Calculated properties

- amorphous mixed oxide of indium, gallium and zinc in the atomic proportions 2:3:1, O atom (bonded to 2 Ga at 1.84 Å), defect-free, quenched sample 7: HSE06 on r2SCAN geometries (remark: such values missed their lab check; a learned potential made the glass) nuclear quadrupole coupling constant C_Q of ¹⁷O 5.13 MHz
- amorphous mixed oxide of indium, gallium and zinc in the atomic proportions 3:2:1, O atom (bonded to 2 In and 2 Ga; to 2 In and 1 Ga without the defect; 2.86 Å from the defect) at an O vacancy holding one H (charge -1; as H on metal; the missing O was bonded to 2 In, 1 Ga and 1 Zn; nearest metals Zn at 1.8 Å, Ga at 2.0 Å, In at 2.2 Å, In at 2.6 Å and In at 3.3 Å): r²SCAN (remark: such values missed their lab check; a learned potential made the glass; it may ionize in a larger cell; metals trap two of the electrons, and in HSE06 such forms are almost never as stable as charge +1; includes a lasting rearrangement of the glass) nuclear quadrupole coupling constant C_Q of ¹⁷O 3.05 MHz, quadrupolar asymmetry 0.77
- amorphous In-Ga-Zn oxide (In:Ga:Zn = 2:1:1), O atom (bonded to 2 In and 1 Ga; 2.59 Å from the defect) at two interstitial H from a split H2 (charge 0; as one H on metal and a hydroxyl; the metals nearest to either H are In at 1.7 Å, Zn at 2.5 Å, Ga at 2.6 Å, In at 2.6 Å and Ga at 3.0 Å): LAK on r2SCAN geometries (remark: such values missed their lab check; a learned potential made the glass; the structure isn't a minimum in HSE06) nuclear quadrupole coupling constant C_Q of ¹⁷O 3.91 MHz
- a-InGaZnO₄ (cooling rate 270 K/ps), O atom (bonded to 1 In, 1 Ga and 2 Zn; 3.78 Å from the defect) at an O vacancy (charge +2; the missing O was bonded to 1 In and 2 Ga; nearest metals Ga at 2.0 Å, In at 2.1 Å, In at 2.8 Å, Ga at 3.0 Å and Ga at 3.1 Å): LAK on r2SCAN geometries (remark: such values missed their lab check; a learned potential made the glass) nuclear quadrupole coupling constant C_Q of ¹⁷O -1.07 MHz
- amorphous In-Zn oxide (In:Zn = 5:1), O atom (bonded to 3 In and 1 Zn; 3.05 Å from the defect) at interstitial H (charge -1; as H on metal; nearest metals In at 1.7 Å, In at 1.8 Å, In at 2.7 Å, Zn at 3.4 Å and Zn at 3.6 Å): r²SCAN (remark: such values missed their lab check; a learned potential made the glass; usually not the lowest form at this charge) nuclear quadrupole coupling constant C_Q of ¹⁷O 1.85 MHz, quadrupolar asymmetry 0.78
- amorphous oxide of Ga and Zn in the atomic ratio 2:1, O atom (bonded to 1 Ga and 3 Zn at 1.87 to 2.05 Å), defect-free, quenched sample 4: r²SCAN (remark: such values missed their lab check; a learned potential made the glass; the sign means little, as η is near 1) nuclear quadrupole coupling constant C_Q of ¹⁷O 1.78 MHz, quadrupolar asymmetry 1
- amorphous oxide of In and Zn in the atomic ratio 2:1, O atom (bonded to 3 In and 1 Zn; to 2 In and 1 Zn without the defect; 2.97 Å from the defect) at an O vacancy with one H 3.1 Å away (charge -1; as H on metal; the missing O was bonded to 3 In; the metals nearest to the vacant site are In at 1.5 Å, In at 2.1 Å, In at 2.4 Å, Zn at 2.4 Å and In at 3.6 Å): HSE06 on r2SCAN geometries (remark: such values missed their lab check; a learned potential made the glass; it may ionize in a larger cell; metals trap two of the electrons, and in HSE06 such forms are almost never as stable as charge +1; includes a lasting rearrangement of the glass) nuclear quadrupole coupling constant C_Q of ¹⁷O -1.55 MHz
- amorphous mixed oxide of indium, gallium and zinc in the atomic proportions 1:4:1, O atom (bonded to 1 In, 1 Ga and 1 Zn; to 1 In, 2 Ga and 1 Zn without the defect; 3.88 Å from the defect) at interstitial H (charge -1; as H on metal; nearest metals In at 1.9 Å, In at 2.1 Å, Ga at 2.8 Å, In at 3.0 Å and Ga at 3.0 Å): r²SCAN (remark: such values missed their lab check; a learned potential made the glass; usually not the lowest form at this charge; the sign means little, as η is near 1) nuclear quadrupole coupling constant C_Q of ¹⁷O -4.68 MHz, quadrupolar asymmetry 0.92
- amorphous oxide of Ga and Zn in the atomic ratio 1:2, O atom (bonded to 1 Ga and 2 Zn; 2.71 Å from the defect) at an O vacancy holding one H (charge -1; as H on metal; the missing O was bonded to 4 Zn; nearest metals Zn at 1.8 Å, Zn at 1.8 Å, Zn at 2.0 Å, Zn at 2.2 Å and Ga at 3.1 Å): LAK on r2SCAN geometries (remark: such values missed their lab check; a learned potential made the glass; it may ionize in a larger cell; metals trap two of the electrons, and in HSE06 such forms are almost never as stable as charge +1; the sign means little, as η is near 1) nuclear quadrupole coupling constant C_Q of ¹⁷O 4.53 MHz
- amorphous oxide of In and Ga in the atomic ratio 1:2, O atom (bonded to 3 Ga; 3.17 Å from the defect) at an O vacancy (charge +2; the missing O was bonded to 3 Ga; nearest metals Ga at 1.9 Å, Ga at 2.2 Å, Ga at 2.6 Å, In at 2.8 Å and Ga at 3.1 Å): HSE06 on r2SCAN geometries (remark: such values missed their lab check; a learned potential made the glass; includes a lasting rearrangement of the glass) nuclear quadrupole coupling constant C_Q of ¹⁷O 4.99 MHz
- amorphous oxide of Ga and Zn in the atomic ratio 5:1, O atom (bonded to 2 Ga and 2 Zn at 1.83 to 2.22 Å), defect-free, quenched sample 3: r²SCAN (remark: such values missed their lab check; a learned potential made the glass; the sign means little, as η is near 1) nuclear quadrupole coupling constant C_Q of ¹⁷O -3.32 MHz, quadrupolar asymmetry 0.99
- amorphous In-Ga-Zn oxide (In:Ga:Zn = 2:1:3), O atom (bonded to 2 In and 2 Zn; to 2 In and 1 Zn without the defect; 3.45 Å from the defect) at interstitial H (charge -1; as H on metal; nearest metals Ga at 1.6 Å, In at 2.1 Å, In at 2.9 Å, Zn at 3.4 Å and Ga at 3.7 Å): r²SCAN (remark: such values missed their lab check; a learned potential made the glass; usually not the lowest form at this charge; includes a lasting rearrangement of the glass; the sign means little, as η is near 1) nuclear quadrupole coupling constant C_Q of ¹⁷O -2.71 MHz, quadrupolar asymmetry 0.99